First-principles data

When a (11-24) slab of CaAcIn (P6_3/mmc, no. 194) is calculated with DFT (PBEsol), the work function is 3.06 eV.
We ran r2SCAN meta-GGA on a (011) slab of YNbN2 (Pnma, no. 62) and found that its work function is 2.42 eV.
We ran r2SCAN meta-GGA on the (023) surface of NaTa3N5 (Cmcm) and found that its work function is 3.39 eV.
When a (111) slab of FeCo4Al3 (P4/mmm, no. 123) is calculated with RPBE, the work function is 4.43 eV.
When the (112) surface of LaPt2Al2 (P4/nmm) is calculated with DFT (PBEsol), the work function is 3.82 eV.
When a (101) slab of Sc5Si4 (Pnma, no. 62) is calculated with r2SCAN meta-GGA, the work function is 3.69 eV.
When the (001) surface of Pt2Cd (I41/amd) is calculated with RPBE, the work function is 4.55 eV.
When the (012) surface of MgSi (P21/m) is calculated with r2SCAN meta-GGA, the work function is 4.20 eV.
When a (101) slab of CaIrAl4Si2 (P4/mmm, no. 123) is calculated with r2SCAN meta-GGA, the work function is 3.41 eV.
We ran r2SCAN meta-GGA on a (111) slab of LiZrSb (P4/nmm, no. 129) and found that its work function is 3.70 eV.
When the (110) surface of Y2Cu3Si (Pmm2) is calculated with r2SCAN meta-GGA, the work function is 3.15 eV.
When a (130) slab of Ru2Ir (Cmcm, no. 63) is calculated with r2SCAN meta-GGA, the work function is 5.01 eV.
We ran r2SCAN meta-GGA on a (100) slab of CsCl-type magnesium oxide and found that its work function is 1.95 eV. Measurements on MgO (Fm-3m) find a work function of 4.7 eV.
We ran r2SCAN meta-GGA on the (010) surface of La3Sn4 (Cmcm) and found that its work function is 3.18 eV.
When the (211) surface of Nb6PdPt (Pm-3) is calculated with r2SCAN meta-GGA, the work function is 3.97 eV.
When the (110) surface of LiCaSnN (I4mm) is calculated with r2SCAN+rVV10, the work function is 3.14 eV.
We ran r2SCAN meta-GGA on a (111) slab of HfAg (Cmcm, no. 63) and found that its work function is 4.24 eV.
We ran r2SCAN+rVV10 on a (100) slab of NaNdPt4 (F-43m, no. 216) and found that its work function is 3.75 eV.
We ran r2SCAN meta-GGA on a (110) slab of NbPt2 (Immm, no. 71) and found that its work function is 4.86 eV.
We ran r2SCAN meta-GGA on a (21-30) slab of Zr2GaN (P6_3/mmc, no. 194) and found that its work function is 3.08 eV.
When a (103) slab of CaCo2Si3 (I4/mmm, no. 139) (no spin) is calculated with r2SCAN meta-GGA, the work function is 4.12 eV.
When a (01-12) slab of Lu2Co3Al (R-3m, no. 166) is calculated with r2SCAN meta-GGA, the work function is 3.56 eV.
When a (101) slab of Ca2Pt2Ga (C2/c, no. 15) is calculated with DFT-LDA, the work function is 3.68 eV.
When a (123) slab of Ta6Mo5Ni (Immm, no. 71) (no spin) is calculated with r2SCAN meta-GGA, the work function is 4.61 eV.